{"compound": "a-InGaZnO4 (cooling rate 3 K/ps)", "system": "O atom (bonded to 3 In and 1 Ga; 3.10 Å from the defect) at an O vacancy holding two H (charge 0; as two H on metals; the missing O was bonded to 2 In and 1 Zn; nearest metals In at 2.0 Å, In at 2.1 Å, Zn at 2.2 Å, Ga at 2.9 Å and Zn at 3.3 Å)", "method": "HSE06 on r2SCAN geometries", "remark": "such values missed their lab check; a learned potential made the glass", "¹⁷O C_Q [MHz]": 1.89}